Computed values

ordered Ta0.5Nb0.5P in #44, +4.5% shear strain between [010] and [100] / WC / energy relative to the unstrained cell: 19.97 meV/atom / shear stress: 9.061 GPa
Ru3SiGe4 in #156, -2.25% biaxial strain in the (0001) plane / PET-OMat-S (machine-learned potential) / energy relative to the unstrained cell: 8.075 meV/atom / mean in-plane stress, positive in tension: -3.127 GPa
SnSi2Ge3 in #119, -3% biaxial strain in the (001) plane / PET-OMAD-S (machine-learned potential) / energy relative to the unstrained cell: 13.69 meV/atom / mean in-plane stress, positive in tension: -3.263 GPa
β-GaAlO3 in #12, +3.6% biaxial strain in the (010) plane / DFT (PBE) / energy relative to the unstrained cell: 28.06 meV/atom / mean in-plane stress, positive in tension: 11.38 GPa